First-principles data

We ran hybrid DFT (HSE06) on InLiO2 (P63/mmc) and found that its formation energy per atom is -1.7 eV per atom.

When sphalerite zinc telluride ([110], [001] shear strain component = +1.12%) is calculated with DD-PBE0, the computed bandgap energy is 1.8 eV. In experiments on unstrained ZnTe (cubic, F-43m), the band gap is 2.25 eV (300 K).

We ran r²SCAN+rVV10 on Mo2TiPtSe8 (P2/m) (at 2 GPa) and found that its volume per atom is 21 Å³/atom.

We ran vdW-DF2 on CeTeF (P4/nmm) and found that its computed bandgap energy is 0.0 eV.